r2SCAN+rVV10 predicts that the reaction Cl* + H* → HCl(g) (recombinative desorption) at two bonded surface atoms (In-Cl and P-H) on otherwise clean 2×2 reconstruction of the InP(111)A face (1.80 nm² slab cell) has a Bader charge on the reacting In atom in the transition state of 0.96 e, a Bader charge on the reacting P atom in the transition state of -0.79 e, a Bader charge on the reacting H atom in the transition state of 0.26 e and a Bader charge on the reacting Cl atom in the transition state of -0.53 e.